DFT results

With HSE06 on r2SCAN geometries, we obtain for a Zn atom (bonded to 3 O; 3.44 Å from the defect) at an O vacancy (charge 0; the missing O was bonded to 1 Ga and 3 Zn; nearest metals Zn at 1.5 Å, Ga at 1.7 Å, Zn at 2.2 Å, Zn at 2.2 Å and Zn at 3.3 Å) in amorphous Ga-Zn oxide (Ga:Zn = 1:2) (remark: such values missed their lab check; a learned potential made the glass) a nuclear quadrupole coupling constant C_Q of ⁶⁷Zn of 53.1 MHz. Calculations on a Zn atom (bonded to 4 O; 3.60 Å from the defect) at an O vacancy (charge +2; the missing O was bonded to 4 Zn; nearest metals Zn at 2.1 Å, Zn at 2.6 Å, Zn at 2.7 Å, Zn at 2.8 Å and Zn at 3.4 Å) in a-GaZnO (Ga:Zn = 1:5) with r2SCAN (remark: such values missed their lab check; a learned potential made the glass) yield a nuclear quadrupole coupling constant C_Q of ⁶⁷Zn of 8.4 MHz and a quadrupolar asymmetry parameter η_Q of 0.55. With LAK on r2SCAN geometries, we obtain for a Zn atom (bonded to 4 O; 3.09 Å from the defect) at an O vacancy holding one H (charge -1; as H on metal; the missing O was bonded to 2 Ga and 2 Zn; nearest metals Ga at 1.8 Å, Zn at 2.2 Å, Ga at 2.4 Å, Zn at 3.3 Å and Ga at 3.6 Å) in amorphous In-Ga-Zn-O (In:Ga:Zn = 1:3:2) (remark: such values missed their lab check; a learned potential made the glass; metals trap two of the electrons, and in HSE06 such forms are almost never as stable as charge +1) a nuclear quadrupole coupling constant C_Q of ⁶⁷Zn of 22.6 MHz. With HSE06 on r2SCAN geometries, we obtain for a Zn atom (bonded to 4 O at 1.96 to 2.00 Å) in a-InZnO (In:Zn = 1:2) (quenched, defect-free, sample ID 4) (remark: such values missed their lab check; a learned potential made the glass) a nuclear quadrupole coupling constant C_Q of ⁶⁷Zn of 20.0 MHz.